DFT results

- detachment of the CCHCHCHCHCH ring from Mo(cyclo[CCHCHCHCHCH])* on Mo(321), with both the ring and Mo remaining adsorbed: rev-vdW-DF2 (remark: this method missed its lab check; the barrier may be far too high, as the path may not begin at the reactant's lowest pose) intrinsic activation energy of the surface step, from the adsorbed reactant 1.35 eV
- reaction Ir(cod)(Cp)* → Ir(Cp)* + cod* on Ir(211), cod: 1,5-cyclooctadiene: RPBE//rev-vdW-DF2 (remark: a lower path, on which other bonds change too, may exist; only an estimate, as no saddle converged) intrinsic activation energy of the surface step, from the adsorbed reactant 3.38 eV, transition-state energy relative to the gas-phase reactant 3.45 eV
- *SiH$_{4}$ → *SiH$_{3}$ + *H on NbSi$_{2}$(10$\bar{1}$2) (Si-terminated): optB88-vdW//rev-vdW-DF2 (remark: the same calculation in rev-vdW-DF2 missed its lab check) intrinsic activation energy of the surface step, from the adsorbed reactant 0.05 eV, transition-state energy relative to the gas-phase reactant -0.64 eV
- elementary step CH$_{2}$N* + * → HCN* + H* on Ni(111): RPBE//rev-vdW-DF2 intrinsic activation energy of the surface step, from the adsorbed reactant 0.99 eV
- the reaction SiCl3I* → SiCl3* + I* on Si-terminated PtSi(011) (axes b < a < c): rev-vdW-DF2 (remark: this method missed its lab check) intrinsic activation energy of the surface step, from the adsorbed reactant 0.41 eV, transition-state energy relative to the gas-phase reactant -0.07 eV
- the reaction C2H4* → CH2CH* + H* on Si-terminated Mo3Si(110): optB88-vdW//rev-vdW-DF2 (remark: the same calculation in rev-vdW-DF2 missed its lab check) intrinsic activation energy of the surface step, from the adsorbed reactant 0.73 eV, transition-state energy relative to the gas-phase reactant -0.03 eV
- reaction MeCpH* → (MeCp)* + H* on Rh(111), MeCpH: 1-methylcyclopentadiene: rev-vdW-DF2 (remark: this method missed its lab check) intrinsic activation energy of the surface step, from the adsorbed reactant 0.32 eV, transition-state energy relative to the gas-phase reactant -2.06 eV
- reaction SiF* → F* + Si* on Si/Ti-terminated C54-TiSi2(131) (axes a < b < c): optB88-vdW//rev-vdW-DF2 (remark: the same calculation in rev-vdW-DF2 missed its lab check; the saddle is mainly another motion than the bond's breaking) intrinsic activation energy of the surface step, from the adsorbed reactant 0.11 eV
- elementary step CH$_{3}$NC* + * → CH$_{2}$NC* + H* on W(110): optB88-vdW//rev-vdW-DF2 (remark: the same calculation in rev-vdW-DF2 missed its lab check) intrinsic activation energy of the surface step, from the adsorbed reactant 0.95 eV
- CH$_{2}$C_ads → CHC_ads + H_ads step on the Ru/Si-terminated surface of CsCl-type RuSi(110): optB88-vdW//rev-vdW-DF2 (remark: the same calculation in rev-vdW-DF2 missed its lab check) intrinsic activation energy of the surface step, from the adsorbed reactant 1.54 eV
- CH$_{2}$C(CH)CH$_{2}$* → CH$_{2}$CCH$_{2}$* + CH* on Si-terminated tetragonal WSi$_{2}$(112): optB88-vdW//rev-vdW-DF2 (remark: the same calculation in rev-vdW-DF2 missed its lab check; the barrier may be too low, as DFT didn't follow the whole path) intrinsic activation energy of the surface step, from the adsorbed reactant 1.44 eV
- the reaction SiClI2* → SiI2* + Cl* on Si-terminated CoSi2(111): rev-vdW-DF2 (remark: this method missed its lab check) intrinsic activation energy of the surface step, from the adsorbed reactant 0.30 eV